Crystal  Symmetry  System  Method  Remark  Result
cubic BaSrFe₂C₆  Fm-3m  -  PBEsol  -  density 5.766 g/cm³; mean distance to the nearest neighbour 2.106 Å; lattice constant a 7.779 Å; mean distance from the C site to its 2 nearest neighbours 1.945 Å
trigonal ordered GaTe₀.₇₅Se₀.₂₅  P3m1  +2.25% shear deformation between [0001] and [11-20]  HSE06+D3  without LO-TO splitting  highest zone-center phonon frequency 294 cm-1